Simulation summary

Li3MoO3F3 (R3), +2% biaxial strain in the (0001) plane, other dimensions held; PBEsol+DMFT; maximum PM-phase persistent d-shell moment 0.000 μ_B; largest instantaneous d-shell magnetic moment 1.539 μ_B
CaMo2O5 (P2_1/m); PBEsol+DMFT; maximum PM-phase persistent d-shell moment 0.153 μ_B; largest instantaneous d-shell magnetic moment 1.606 μ_B; m*/m_band 1.105
epsilon-Ti2N; PBEsol+DMFT; maximum PM-phase persistent d-shell moment 0.091 μ_B; largest instantaneous d-shell magnetic moment 1.562 μ_B; m*/m_band 1.181
PtRuNi2Si2 (P4mm); PBEsol+DMFT; maximum PM-phase persistent d-shell moment 0.279 μ_B; largest instantaneous d-shell magnetic moment 1.479 μ_B; m*/m_band 1.309